We ran r2SCAN molecular dynamics on the recoil ejection of O from the surface of α-cristobalite SiO2(101) with 4.9 single silanols per nm² (12.07 eV primary knock-on atom O, 1.50 Å deeper than the outermost atom, 2 O–Si bonds to the slab, directed along the normal toward vacuum, 1.63 nm² cell, 0 K, one simulation) and found that its rise of the O (at 74.07 fs) is 3.50 Å and its rise of the O (at 98.07 fs) is 4.01 Å.
We ran HSE06 on r2SCAN geometries on a Zn atom (bonded to 4 O; 3.50 Å from the defect) at an O vacancy (charge +2; the missing O was bonded to 3 Ga and 1 Zn; nearest metals Ga at 2.1 Å, Zn at 2.3 Å, Ga at 2.4 Å, Ga at 2.4 Å and Ga at 3.1 Å) in low-density a-InGaZnO4 (ρ = 5.53 g/cm³) (remark: such values missed their lab check; a learned potential made the glass) and found that its quadrupole coupling C_Q of ⁶⁷Zn is 20.6 MHz.
We ran optB88-vdW//rev-vdW-DF2 on CH3C(CH)CHC(CH2)CH3* dissociation to CH3C(C)CHC(CH2)CH3* + H* at the (0001) surface of ruthenium (remark: the same calculation in rev-vdW-DF2 missed its lab check) and found that its activation barrier from the adsorbed reactant is 0.21 eV.
We ran GGA-PBEsol on tungsten incorporated on the aluminum sublattice in Al3Ru2 in I4/mmm (4e sublattice of Al) (remark: not checked against measurements) and found that its formation energy relative to that of W's most stable site (extreme Ru-rich limit, where a native defect costs no energy) is 0.57 eV, its formation energy relative to that of W's most stable site (extreme Al-rich limit, where a native defect costs no energy) is 0.57 eV and its formation energy relative to that of W's most stable site (chemical potentials midway between their two extremes) is 0.57 eV.
We ran rev-vdW-DF2 on the dissociation of adsorbed CH2CH into adsorbed C2H2 and H on the Ni/Si-terminated NiSi(111) surface (remark: this method missed its lab check) and found that its activation barrier from the adsorbed reactant is 1.30 eV.
We ran r2SCAN+rVV10 on rutile TiO2 with 3 Te for Ti in 8 formula units (one quasi-random cell, stress-free, space group C2, the ideal rutile cell's axes a ≤ b) (remark: not checked against measurements; the cell is polar, so this may be a frozen ferroelectric's response; undoped rutile TiO2 comes out much too soft; includes local shifts around the defects) and found that its ionic polarization from formal charges is 27.7 μC/cm².
When La2CCl in R-3m (geometry optimized at the r²SCAN level) is calculated with PBEsol + Boltzmann transport with a constant mean free path (remark: the same calculation in r2SCAN missed its lab check; so anisotropic that a polycrystal's value can lie far from the mean), the apparent carrier density from the size of the mean Hall coefficient at 295 K is 1.78 ×10²² cm⁻³ and the Hall mobility at 295 K per nm of mean free path is 1.63 cm²/(V s).
When interstitial O at the Σ5 (310)[001] symmetric tilt grain boundary in NiAl with the CsCl structure (1 solute atom per 0.78 nm²) is calculated with RPBE (remark: not checked against measurements), the segregation energy from an interstitial site in bulk NiAl (negative if bound) (most stable site) is -1.91 eV.